DFT results

Q: What does PBEsol ΔSCF on r²SCAN+rVV10 geometries give for a Hf atom (in Br2HHfO; bonded to O and 2 Br, and to 3 O of the surface) of the adsorbed product of the step O-HfBr3* + H2O → O-HfBr2(OH)* + HBr (earlier: HfBr4 binds at O-H and loses Br as HBr) on hydroxylated monoclinic HfO2(-111), with 2.3 terminal OH and 2.3 bridging OH per nm² (coverage 0.76 per nm²) (remark: not checked against measurements; the product may have lower forms; less sure for a transition metal in a compound)?
A: The EB(Hf 4f7/2) − EB(Hf 4f7/2 of Hf bonded to 4 Br in gas-phase HfBr₄) is -2.10 eV.

Task: estimate the ωB97M-V//ωB97X-D3(BJ) result for the gas-phase dissociative ionization e⁻ + GaEtCl → GaCl⁺ + C2H5 + 2 e⁻ (remark: not checked against measurements).
Answer: thermochemical threshold Eth(0 K) 10.56 eV

Task: estimate the PBEsol on r²SCAN+rVV10 geometries result for rutile-type TiO₂ ((100) film at -1% biaxial strain, space group Pnnm, the ideal rutile cell's axes) (remark: this method missed its lab check).
Answer: ε∞,aa 7.41, ion-clamped dielectric constant along b 7.25 and optical-frequency dielectric constant for E ∥ c 8.82

Q: What does r2SCAN give for O_i in a-In-Ga-Zn-O (In:Ga:Zn = 5:1:6) (charge -2, as an oxide ion, with O bonded to Zn at 2.00 Å, In at 2.16 Å, In at 2.17 Å, In at 2.26 Å) (remark: a learned potential made the glass)?
A: The wavenumber of the highest harmonic normal mode of the defect in a frozen host is 488 cm⁻¹ and the QTAIM charge of that O atom is -1.29 e.

Task: estimate the HSE06 on r²SCAN+rVV10 geometries result for rock salt-type Zn₀.₆₇Mg₀.₃₃O:Be (8.33% of cations) (fully relaxed Zn₂₈Mg₁₆Be₄O₄₈ supercell, one special quasi-random structure) (remark: not checked against measurements).
Answer: ΔE_VBM with respect to the wurtzite phase (aligned at anion sites) 0.50 eV and ΔCBM vs. wurtzite, anion alignment 0.57 eV

Task: estimate the HSE06 result for a near-interface Si dangling bond (Ge, O and Si back bonds) with extra H in HfO₂/SiO₂/Si₀.₅Ge₀.₅(001) (Si₀.₅Ge₀.₅ strained to Si) (0.4 Å deep in Si₀.₅Ge₀.₅ from interface 4, the bottom (001) face of Si₀.₅Ge₀.₅ in contact with SiO₂) (remark: one site in one model; a lower structure may be missing; this method missed its lab check).
Answer: H binding energy at fixed charge state q = 0 (free-atom reference, positive = bound) 3.64 eV, energy released on binding a free H atom when EF lies at the top of the Si₀.₅Ge₀.₅ valence band 3.64 eV, H binding energy relative to the gas-phase atom (positive when bound, EF midway between the VBM and CBM of Si₀.₅Ge₀.₅) 3.64 eV and H removal energy referenced to the free atom at EF = Ev + Eg of Si₀.₅Ge₀.₅ (positive if bound) 3.41 eV

Q: What does r2SCAN give for an In atom (bonded to 5 O; to 6 O without the defect; 2.60 Å from the defect) at an O vacancy (charge +2; the missing O was bonded to 3 In and 1 Zn; nearest metals In at 2.3 Å, In at 2.3 Å, Zn at 2.6 Å, In at 2.6 Å and In at 3.7 Å) in amorphous In-Ga-Zn-O (In:Ga:Zn = 5:1:3) (remark: such values missed their lab check, which had only other elements; a learned potential made the glass)?
A: The QCC C_Q for In-115 is 197 MHz and the EFG tensor asymmetry is 0.58.

Q: What does r²SCAN on HSE06 geometries give for Co on Si's site in diamond cubic Si (space group Fd-3m) (charge -2, spin 3/2, about Td symmetry, nucleus: Si with 4 Si at 2.36 Å, 5.44 Å from the atom with the most spin, mean of 6 alike) (remark: sensitive to the k-mesh)?
A: The net spin within the atom's Voronoi cell is 0.001 electrons.

Task: estimate the r²SCAN+rVV10//rev-vdW-DF2 result for CH₃CH(CH₂)CH₃ ligand loss, Al(CH₃CH(CH₂)CH₃)Cl₂* → AlCl₂* + CH₃CH(CH₂)CH₃*, on the Al/Rh-terminated (110) face of RhAl (remark: this method puts whole depositions too far uphill).
Answer: energy of reaction with all species adsorbed separately 0.12 eV

Task: estimate the r²SCAN+rVV10 result for the reaction Al* + 3 F* + PMe3(g) → Al vacancy + AlF3(PMe3)(g) at a top Al atom (originally bonded to 5 F) on a-AlF₃ (lateral cell area of 1.39 nm²) (remark: not checked against measurements; one site of one small amorphous model).
Answer: ΔE_overall per atom removed 2.71 eV

Task: estimate the LAK with a full core hole on r²SCAN geometries result for an O atom (neighbours Ga at 1.86 Å (which has 4 O), Ga at 2.04 Å (5 O), Zn at 2.12 Å (4 O), In at 2.24 Å (6 O)) in amorphous In-Ga-Zn-O (In:Ga:Zn = 2:1:2) (defect-free, melt-quenched sample 2, broadened by 1 eV, energy scale aligned to the experimental peak of ZnO) (remark: not checked against measurements; a learned potential made the glass).
Answer: O K-edge absorption intensity at the top of peak 1 of 2 (as a cross section) 1.35 Mb and σ_peak (O K-edge, 2nd of 2 peaks) 0.49 Mb

Task: estimate the r²SCAN-D4//ωB97X-D3(BJ) result for the gas-phase oxidative addition Rh(MeCp) + SiH2Cl2 → Rh(SiH2Cl)(MeCp)Cl (remark: the same calculation in ωB97M-V missed its lab check on activation energies).
Answer: enthalpy of the singlet transition state for step 2 of 2 relative to the separated reactants at 298 K -164.4 kJ mol⁻¹

Task: estimate the RPBE on rescaled r²SCAN geometries result for a free-standing 0.61 nm diameter [110] nanowire of NiAl (space group Pm-3m) (10 atoms per repeat, as Al5Ni5) (remark: this method missed its lab check on elements' work functions).
Answer: workfunction ϕ 4.17 eV

Q: What does r²SCAN+rVV10//rev-vdW-DF2 give for the reaction WO2* → WO* + O* on W(110) (remark: the same calculation in rev-vdW-DF2 missed its lab check)?
A: The reaction barrier measured from the adsorbed reactant is 0.86 eV and the energy of the activated complex relative to the reactant in the gas phase is -6.06 eV.

Task: estimate the HSE06 on r²SCAN+rVV10 geometries result for polar orthorhombic (Pca21) Hf₀.₅Zr₀.₅O₂ with Sc on 6.25% of the cation sites and compensating vacancies on 1.56% of the O sites (zero external stress, single Hf₁₅Zr₁₅Sc₂O₆₃ SQS cell, concerted ferroelectric switching via tetragonal geometry).
Answer: theoretical band gap (at the transition state) 5.48 eV

Q: What does LAK with a full core hole on r²SCAN geometries give for an O atom (of a hydroxyl; neighbours Zn at 1.98 Å (which has 4 O), Zn at 2.09 Å (4 O), Zn at 2.13 Å (5 O); H at 1.026 Å; 1.03 Å from the defect) at interstitial H (charge +1; as a hydroxyl; nearest metals Zn at 2.3 Å, Zn at 2.3 Å, Zn at 2.5 Å, Zn at 2.5 Å and In at 2.6 Å) in amorphous ternary oxide containing indium and zinc in a mole ratio of 1 to 3 (spectrum broadened by 1 eV, photon energies calibrated using the experimental ZnO peak) (remark: such values missed their lab check; a learned potential made the glass)?
A: The E_onset (O K-edge, σ = 0.25 Mb) is 533.55 eV, the spectral centroid Ec of the oxygen K-edge absorption in the range 528 to 548 eV is 539.38 eV and the energy position E_max of the only O K-edge XAS maximum is 539.6 eV.

Q: What does r²SCAN+rVV10 give for B(NMe2)3 adsorbed on hydroxylated α-Al2O3(0001), with 15.3 bridging OH per nm² (molecular adsorption, coverage 0.73 nm⁻²)?
A: The net atoms-in-molecules (Bader) charge on the adsorbate is 0.01 e and the VL shift upon adsorption is -0.04 eV.

Q: What does ωB97M-V//ωB97X-D3(BJ) give for loss of Cl⁺ from gas-phase MoCl₄Br⁺ leaving neutral MoCl₃Br (remark: not checked against measurements)?
A: The energy of dissociation at 0 K is 5.30 eV.

Q: What does ωB97X-D3(BJ) give for gaseous Sb(SiH3)2 (name: bis(silyl)antimony)?
A: The zero-point energy EZP is 1.364 eV.

Q: What does binary-encounter-Bethe (BEB) theory on Hartree-Fock orbitals with an ωB97M-V threshold give for gaseous AlMe2(NCO) (name: (isocyanato)dimethylaluminium) (remark: not checked against measurements)?
A: The total electron-impact ionization cross section at 12 eV is 0.258 Å², the total electron-impact ionization cross section at 15 eV is 1.19 Å², the total electron-impact ionization cross section at 20 eV is 3.90 Å², the total electron-impact ionization cross section at 30 eV is 8.07 Å², the total electron-impact ionization cross section at 50 eV is 11.6 Å² and the total electron-impact ionization cross section at 70 eV is 12.5 Å².

Q: What does HSE06 on r²SCAN geometries give for an O atom (bonded to 2 In, 1 Ga and 1 Zn at 1.85 to 2.37 Å) in amorphous In-Ga-Zn-O (In:Ga:Zn = 3:1:2) (no defects, quench #5) (remark: such values missed their lab check; a learned potential made the glass)?
A: The nuclear quadrupole coupling constant C_Q of ¹⁷O is -3.55 MHz.

Q: What does r²SCAN with HSE06 band edges give for interstitial B in rutile MgF2 (space group P42/mnm) (with the pure elements as reservoirs) (remark: a lower state may be missing; an unsure finite-size correction; not checked against measurements)?
A: The formation energy for EF in the middle of the band gap is 3.19 eV and the favored charge state for the Fermi level at the gap center is 3 e.

Q: What does transition-state theory on r²SCAN+rVV10 give for MoCl5 adsorbed on a full inhibitor layer of trimethoxy(propyl)silane (bound by Si(nPr)(OMe)3 → SiC6H15O3* + ½ H2; 1.8 per nm²), less one molecule per cell, on clean Pt(111) surface (lateral cell area: 1.67 nm²) (remark: not checked against measurements; with estimated vibrations)?
A: The Arrhenius activation energy of molecular desorption at 400 °C is 3.61 eV, the log10 of the pre-exponential factor for molecular desorption in s⁻¹ at 400 °C is 18.2, the log10 of the molecular desorption rate constant in s⁻¹ at 250 °C is -16.7, the log10 of the molecular desorption rate constant in s⁻¹ at 400 °C is -8.9 and the log10 of the molecular desorption rate constant in s⁻¹ at 550 °C is -4.0.

Q: What does r²SCAN+rVV10//rev-vdW-DF2 give for the conversion of one adsorbed N₂H₄ to 2 adsorbed NH₂ species on the rhodium (111) surface precovered by NH at an areal density of 7.9 per nm² (simulation cell of 1.01 nm² in the surface plane) (remark: the same calculation in rev-vdW-DF2 missed its lab check on clean surfaces' barriers; the barrier may be too high, as the path starts above the reactants' lowest state; the layer rearranges into a higher form than its reference, and a lower one may exist; any barrier to entering the layer is left out; the slab's lower magnetic state isn't used)?
A: The energy of the activated complex relative to the reactant in the gas phase is 0.08 eV.